Simulation summary

Ag8Cr (I4/mmm); MACE-MPA-0 (machine-learned potential); K0: 87 GPa
LuH2Cl (R-3m); optPBE-vdW; K0: 41 GPa